DFT results

Ba2Ca2As2O [I4/mmm, tetragonal] / r2SCAN+rVV10 / rms displacement at 298 K (O, c): 0.111 Å / rms displacement at 298 K (O, perpendicular to c): 0.080 Å
BaSr2Si3O9 [P-1, triclinic] / r²SCAN / rms displacement at 298 K (Si, a): 0.078 Å / rms displacement at 298 K (Si, b): 0.078 Å / rms displacement at 298 K (Si, c): 0.075 Å / rms displacement at 298 K (O, a): 0.100 Å / rms displacement at 298 K (O, b): 0.102 Å / rms displacement at 298 K (O, c): 0.093 Å
AlMoO(PO4)2 [P4/ncc, tetragonal] / r2SCAN+U / rms displacement at 298 K (Al, c): 0.081 Å / rms displacement at 298 K (Al, perpendicular to c): 0.088 Å / rms displacement at 298 K (Mo, c): 0.102 Å / rms displacement at 298 K (Mo, perpendicular to c): 0.063 Å / rms displacement at 298 K (P, c): 0.094 Å / rms displacement at 298 K (P, perpendicular to c): 0.072 Å
iron tantalum oxide (FeTaO4) [P2/c, monoclinic] / r2SCAN+U / rms displacement at 298 K (O, a): 0.072 Å / rms displacement at 298 K (O, b): 0.072 Å / rms displacement at 298 K (O, c): 0.069 Å
Rb2AgPS4 [P-1, triclinic] / r2SCAN+rVV10 / rms displacement at 298 K (P, a): 0.114 Å / rms displacement at 298 K (P, b): 0.123 Å / rms displacement at 298 K (P, c): 0.121 Å / rms displacement at 298 K (S, a): 0.138 Å / rms displacement at 298 K (S, b): 0.150 Å / rms displacement at 298 K (S, c): 0.139 Å
copper magnesium vanadium oxide (CuMg2V2O8) [P21/c, monoclinic] / r²SCAN / rms displacement at 298 K (V, a): 0.061 Å / rms displacement at 298 K (V, b): 0.064 Å / rms displacement at 298 K (V, c): 0.069 Å / rms displacement at 298 K (O, a): 0.083 Å / rms displacement at 298 K (O, b): 0.080 Å / rms displacement at 298 K (O, c): 0.084 Å
yttrium tin fluoride (YSnF7) [P21/c, monoclinic] / r²SCAN / rms displacement at 298 K (Y, a): 0.072 Å / rms displacement at 298 K (Y, b): 0.074 Å / rms displacement at 298 K (Y, c): 0.075 Å / rms displacement at 298 K (Sn, a): 0.074 Å / rms displacement at 298 K (Sn, b): 0.075 Å / rms displacement at 298 K (Sn, c): 0.070 Å
BaB2S4 [Cc, monoclinic] / r²SCAN / rms displacement at 298 K (S, a): 0.127 Å / rms displacement at 298 K (S, b): 0.127 Å / rms displacement at 298 K (S, c): 0.105 Å
LiMn4O8 [P212121] / r2SCAN+U / rms displacement at 298 K (Li, a): 0.101 Å / rms displacement at 298 K (Li, b): 0.100 Å / rms displacement at 298 K (Li, c): 0.102 Å / rms displacement at 298 K (Mn, a): 0.061 Å / rms displacement at 298 K (Mn, b): 0.061 Å / rms displacement at 298 K (Mn, c): 0.062 Å
Lu2O2S [P-3m1, trigonal] / r²SCAN / rms displacement at 298 K (Lu, c): 0.063 Å / rms displacement at 298 K (Lu, perpendicular to c): 0.062 Å / rms displacement at 298 K (O, c): 0.070 Å / rms displacement at 298 K (O, perpendicular to c): 0.072 Å / rms displacement at 298 K (S, c): 0.068 Å / rms displacement at 298 K (S, perpendicular to c): 0.073 Å
barium calcium selenide (BaCa3Se4) [P63/mmc, hexagonal] / r2SCAN+rVV10 / rms displacement at 298 K (Ba, c): 0.099 Å / rms displacement at 298 K (Ba, perpendicular to c): 0.092 Å / rms displacement at 298 K (Ca, c): 0.096 Å / rms displacement at 298 K (Ca, perpendicular to c): 0.097 Å / rms displacement at 298 K (Se, c): 0.092 Å / rms displacement at 298 K (Se, perpendicular to c): 0.094 Å
zinc vanadium oxide (ZnV2O6) [Pbcn, orthorhombic] / r²SCAN / rms displacement at 298 K (Zn, a): 0.082 Å / rms displacement at 298 K (Zn, b): 0.093 Å / rms displacement at 298 K (Zn, c): 0.076 Å / rms displacement at 298 K (V, a): 0.066 Å / rms displacement at 298 K (V, b): 0.066 Å / rms displacement at 298 K (V, c): 0.064 Å
Sr2Cu(HSeO3)2(SeO3)2 [P-1, triclinic] / r²SCAN / rms displacement at 298 K (H, a): 0.160 Å / rms displacement at 298 K (H, b): 0.164 Å / rms displacement at 298 K (H, c): 0.199 Å / rms displacement at 298 K (Se, a): 0.098 Å / rms displacement at 298 K (Se, b): 0.101 Å / rms displacement at 298 K (Se, c): 0.104 Å
Li4(OH)3Cl [P21/m] / r²SCAN / rms displacement at 298 K (Li, a): 0.134 Å / rms displacement at 298 K (Li, b): 0.142 Å / rms displacement at 298 K (Li, c): 0.151 Å / rms displacement at 298 K (O, a): 0.122 Å / rms displacement at 298 K (O, b): 0.130 Å / rms displacement at 298 K (O, c): 0.140 Å
barium lutetium tungsten oxide (Ba6Lu2W3O18) [R-3m, rhombohedral] / r²SCAN / rms displacement at 298 K (O, c): 0.093 Å / rms displacement at 298 K (O, perpendicular to c): 0.095 Å
NaScSi2O6 pyroxene / r²SCAN / rms displacement at 298 K (Si, a): 0.062 Å / rms displacement at 298 K (Si, b): 0.069 Å / rms displacement at 298 K (Si, c): 0.062 Å / rms displacement at 298 K (O, a): 0.080 Å / rms displacement at 298 K (O, b): 0.088 Å / rms displacement at 298 K (O, c): 0.082 Å